{"formula": "clean (100) facet of TiN", "case": "ordered monolayer of the alkyne C20H38 (R-C≡CH → RCC* + ½ H2, R = octadecyl), grafting density 3.74 molecules/nm², 1 per simulation cell", "xc": "rev-vdW-DF2", "remark": "this kind of calculation missed its lab check", "monolayer height, measured from the uncoated surface's highest atom to the molecules' highest atom with H omitted [angstrom]": 17.6}
{"formula": "bare tetragonal SrTiO3(001), SrO-ended", "case": "ordered monolayer of the thiol C4H10S (R-SH → RS* + H*, R = butyl, H* on a surface anion), grafting density 3.3 molecules/nm², 1 per simulation cell", "xc": "rev-vdW-DF2", "remark": "this kind of calculation missed its lab check", "monolayer height, measured from the uncoated surface's highest atom to the molecules' highest atom with H omitted [angstrom]": 4.8}